Calculated properties

LAK on r2SCAN geometries predicts that an O atom (bonded to 4 Zn at 1.89 to 2.18 Å) in a-In-Zn-O (cation ratio In:Zn = 1:5) (quenched sample no. 4, free of defects) (remark: such values missed their lab check; a learned potential made the glass) has a quadrupole coupling C_Q of ¹⁷O of -2.08 MHz.
LAK on r2SCAN geometries predicts that a Ga atom (bonded to 5 O at 1.89 to 1.97 Å) in a-In-Ga-O (cation ratio In:Ga = 1:5) (quenched sample no. 4, free of defects) (remark: such values missed their lab check; a learned potential made the glass) has a quadrupole coupling C_Q of ⁷¹Ga of 19.9 MHz.
r²SCAN gives oxygen interstitial close to the amorphous Al2O3/amorphous In3GaZn2O8 interface (3.4 Å from interface 2 inside amorphous In3GaZn2O8, coordinated by 1 In + 1 O + 1 Zn in the 0 charge state and by 1 In + 2 Zn in the -2 state) (remark: one site in one model; a metastable level in HSE06; the glass itself may hold the carrier; the defect moves or rebonds away from this site; not converged with the cell's size; its depth differs with its charge; the same calculation in HSE06 missed its lab check) a transition level above valence band of amorphous In3GaZn2O8 (-1/-2) of 0.06 eV.
r2SCAN+rVV10//rev-vdW-DF2 predicts that SiFI2/HfSi(210) (Si termination, lattice parameters b < c < a) (remark: the same calculation in rev-vdW-DF2 missed its lab check) has a formation energy (against HF(g), SiH4(g), HI(g) and H2(g)) of -4.96 eV.
r2SCAN-D4//ωB97X-D3(BJ) gives the reactant complex of the gas-phase silylation MoBr4 + SiHCl3 → Mo(SiCl3)Br3 + HBr (triplet) (remark: not checked against measurements) an enthalpy at 298 K relative to the separated reactants of 0.0 kJ/mol.
PBEsol on HSE06 geometries predicts that In on Si's site next to Se on Si's site in diamond cubic Si (Fd-3m) (charge 0, spin 1/2, about C3v symmetry, nucleus: Si with 4 Si at 2.35 to 2.36 Å, 3.86 Å from the atom with the most spin, mean of 3 alike) (remark: probably depends on the cell's size; the isotropic part lacks core polarization) has an isotropic ²⁹Si hyperfine coupling a of -10.6 MHz and an axial ²⁹Si hyperfine coupling b (A∥ = a + 2b) of -0.61 MHz.
a mean-field microkinetic model on rev-vdW-DF2 (worse than guessing on published processes) predicts that thermally activated ALD of molybdenum on Mo(111) with [Mo(η6-PhEt)2] in the first half-cycle and O2 in the second (doses: 10 Pa for 2 s then 100 Pa for 10 s, with 5 s purges, PhEt: ethylbenzene) (remark: this model missed its lab check; the growth of metal is probably false, as such processes give oxides; the precursor already loosens a ligand as it lands; the model has no sink for the precursor's carbon, so any that stays limits growth; saturation is unsure, as dense layers rebuild the surface; no growth of Mo, with solid MoO2 favoured; that may be false, as this functional puts deposition too far uphill; the lack of growth may be false, as a ligand can't leave in the model) has a net Mo growth per cycle (200 °C) of 0.00 atoms/nm².
ωB97X-D3(BJ) predicts that the product complex of the gas-phase ligand exchange Rh(acac)(cod) + SiCl4 → Rh(cod)Cl + SiCl3OC(CH3)(CHC(CH3)(O)) (singlet; acac: acetylacetonate, cod: 1,5-cyclooctadiene) has a Rh-O distance (bond that the reaction breaks) of 4.12 Å, a Rh-O Mayer bond order (bond that the reaction breaks) of 0.00, a Si-Cl distance (bond that the reaction breaks) of 2.40 Å, a Si-Cl Mayer bond order (bond that the reaction breaks) of 0.58, a Rh-Cl distance (bond that the reaction forms) of 2.40 Å and a Rh-Cl Mayer bond order (bond that the reaction forms) of 0.47.
G0W0@ωB97X-D3(BJ)//ωB97X-D3(BJ) gives gaseous ScCl3(PMe3) (name: trichloro(trimethylphosphine)scandium) (remark: not checked against measurements) a binding energy of occupied level 7 (counted from the highest, with levels of like energy grouped) of 14.7 eV, a binding energy of occupied level 8 (counted from the highest, with levels of like energy grouped) of 15.2 eV, a binding energy of occupied level 9 (counted from the highest, with levels of like energy grouped) of 15.9 eV, a binding energy of occupied level 10 (counted from the highest, with levels of like energy grouped) of 16.2 eV, a binding energy of occupied level 11 (counted from the highest, with levels of like energy grouped) of 18.8 eV and a binding energy of occupied level 12 (counted from the highest, with levels of like energy grouped) of 23.5 eV.
r2SCAN+rVV10 gives the band of the skeletal bend at N bonded to two C and two Cu (mixed with the rock of CH3 bonded to N; symmetric Cu-N stretch of N bonded to two C and two Cu; one mode per cell) at the reacting site after the step SiMe3(NMe2) → SiMe3* + NMe2* on clean (100) surface of copper (in-plane cell area of 1.0 nm²) (remark: not checked against measurements; the product may have lower forms) an infrared intensity (per cell, field normal to the surface) of 0.3 km/mol.
ωB97M-V//ωB97X-D3(BJ) predicts that the protonolysis reaction Mo(NH2)2F4(g) + NH3(g) → Mo(NH2)3F3(g) + HF(g) (remark: this method missed its lab check on transition metals' reaction enthalpies) has a reaction enthalpy at 298 K of 33.8 kJ/mol, a Gibbs energy of reaction at 100 °C and 1 bar of 40.3 kJ/mol, a Gibbs energy of reaction at 200 °C and 1 bar of 41.4 kJ/mol, a Gibbs energy of reaction at 300 °C and 1 bar of 42.4 kJ/mol and a Gibbs energy of reaction at 400 °C and 1 bar of 43.1 kJ/mol.
r2SCAN on r2SCAN+rVV10 geometries gives a surface Pt atom (bonded to 9 Pt, and to Co of the adsorbate; level with the adsorbate-free surface's top heavy atom; one of 2 alike) beside the adsorbed product of the step Co(C5H5)(CO)* → Co(C5H5)* + CO* (earlier: CoCp(CO)2 dissociates at its bond to CO) on clean (111) surface of platinum (surface coverage 0.94 nm⁻²) (remark: the program warned about the relaxation's electronic state; the product may have lower forms) a Bader charge of Pt (ground state) of -0.14 e, a Bader charge of Pt (with the core hole, counting its charge) of -0.08 e and a range of the initial-state Pt 4f7/2 shifts over the like atoms (highest less lowest) of 0.09 eV.